Computed values

According to PBEsol on r2SCAN+rVV10 geometries, a polar o-phase (Pca21) HfO2 (101) film with 8 layers of metal ions and vacuum on both sides (Ps along c, 1 × (Cl⁻ on the + face, H⁺ on the − face) adsorbed per cell of area 36 Å²) (remark: not checked against measurements; sensitive to the arrangement of H) has a vacuum level of the positively polarized surface relative to the negatively polarized surface of 1.30 eV. According to r2SCAN, a Zn atom (bonded to 4 O; 3.92 Å from the defect) at an O vacancy (charge 0; the missing O was bonded to 1 In, 1 Ga and 2 Zn; nearest metals Ga at 1.7 Å, Zn at 1.7 Å, In at 2.6 Å, Zn at 2.8 Å and Ga at 3.7 Å) in melt-quenched amorphous InGaZnO4 (quench rate 3 K/ps) (remark: such values missed their lab check; a learned potential made the glass) has a ⁶⁷Zn quadrupolar coupling constant C_Q of 22.7 MHz and a quadrupolar asymmetry parameter ηQ of 0.59.